First-principles data

| Crystal | Symmetry | Method | Result |
|---|---|---|---|
| Al4CO4 | Cmc21 | Boltzmann equation in r2SCAN | ratio of coherence conductivity κc to total lattice thermal conductivity κL at room temperature (BTE with the r2SCAN functional) 0.55 %; highest-to-lowest directional ratio of lattice thermal conductivity κl at room temperature obtained by solving the BTE with r2SCAN force constants 1.61; lowest directional κL at room temperature (r2SCAN) 37.1 W/(m K); mean phonon Γ/ω at room temperature (r2SCAN BTE) 0.39 %; Tr(κL)/3 at room temperature from DFT (r2SCAN) and the Boltzmann transport equation 47.73 W/(m K) |
| AgZnGaSe₃ | Cm | Boltzmann equation in r2SCAN+rVV10 | ratio of coherence conductivity κc to total lattice thermal conductivity κL at room temperature (BTE with the r2SCAN functional) 5.62 %; κL,max/κL,min (r2SCAN+vdW, 300 K) 1.59; lowest directional κL at room temperature (r2SCAN+vdW) 1.47 W/(m K); mean relative phonon linewidth at room temperature (dispersion-corrected r2SCAN) 3.4 %; Tr(κL)/3 at room temperature from DFT (r2SCAN) and the Boltzmann transport equation 1.84 W/(m K) |